Calculated properties

Within rev-vdW-DF2, subsurface interstitial H under the Co/Si-terminated CoSi(100) surface (1.3 H atoms/nm², most stable site 2.15 to 4.3 Å deep) is found to have a perpendicular height of hydrogen measured from the outermost atoms of the clean surface of -3.46 angstrom, a d_min(H–Co) of 1.65 angstrom, a d_min(H–Si) of 2.09 angstrom and a Bader net atomic charge Q(H) of -0.24 e.
Within rev-vdW-DF2, the saddle point for H migration into the Si-terminated (10-12) surface of TaSi2 (between the most stable absorbed states of H at depths ≤ 2.15 Å and 2.15–4.3 Å, at 1.0 atoms/nm²) is found to have a perpendicular height of hydrogen measured from the outermost atoms of the clean surface of -2.77 angstrom, a d_min(H–Si) of 1.61 angstrom, a d_min(H–Ta) of 1.79 angstrom and a Bader net atomic charge Q(H) of -0.57 e.